Calculated properties

low-cristobalite SiO$_2$(101) (single-silanol coverage: 4.9 nm⁻²), band of the Mo-H stretch of MoH bonded to three Cl and O (one mode per cell) at the reacting site after the step O-MoCl4* + SiH4 → O-MoHCl3* + SiH3Cl (earlier: MoCl5 binds at O-H and loses Cl as HCl), 1.6 nm² per periodic cell
functional: rev-vdW-DF2
remark: the product may have lower forms
avg. bond length (stretching bonds): 1.677 Å

zinc-blende ZnS(110), with one H2S for each top Zn, a third of them split into SH and H, band of the free S-H stretch of weakly hydrogen-bonded SH2 bonded to Zn (one mode per cell) at the reacting site after the step S-H* + HfCl4 → S-HfCl3* + HCl, 1.2 nm² cell
functional: rev-vdW-DF2
remark: the product may have lower forms
avg. bond length (stretching bonds): 1.359 Å

uncovered (111) face of iridium, band of the Mo-O stretch of O bonded to Mo (one mode per cell) at the reacting site after the step MoO2Cl* → MoO2* + Cl* (earlier: MoO2Cl2 dissociates at its bond to Cl), 1.0 nm² per periodic cell
functional: DFT-PBEsol
remark: the product may have lower forms
avg. bond length (stretching bonds): 1.697 Å

uncovered (111) face of aluminum, band of the symmetric C-H stretch of CH3 bonded to Al (one mode per cell) at the reacting site after the step SiMe3* → SiMe2* + Me* (earlier: SiMe3(NMe2) dissociates at its bond to NMe2), 1.1 nm² per periodic cell
functional: rev-vdW-DF2
remark: the product may have lower forms
avg. bond length (stretching bonds): 1.105 Å